| formula | space group | method | formation energy [eV per atom] |
|---|---|---|---|
| Ir11Zn6B6 | Pmmm | r²SCAN | -0.3 |
| YSc2MgPt4 | R-3m | r²SCAN | -1.2 |
| Zr5Fe4Au | P4/mmm | r²SCAN | -0.1 |
| Nd3O3(PO4) | C2/m | r²SCAN | -3.4 |
| CaY2Pd9 | P4/mmm | r²SCAN | -0.8 |
| Ba3CaSn3 | Cmcm | r²SCAN | -0.8 |
| La4NBr5 | C2/m | r²SCAN+rVV10 | -2.0 |
| Pb5(PO4)3Br | P63/m | r²SCAN | -2.0 |
| C6H4Cl2N2O2 | P2_1/c | r²SCAN+rVV10 | -0.2 |
| LiCaGaP2 | C2/m | r²SCAN | -0.9 |
| Rb2KMg3H9 | R-3m | r²SCAN | -0.3 |
| Fr2K5O2Br3 | I4/mmm | r²SCAN+rVV10 | -1.6 |